formula	space group	system	method	electron affinity χ [eV]
rhombohedral ordered CdS0.5Se0.5 (11-20) surface	R-3m	3.9 Å thick film	DFT (PBEsol)	4.34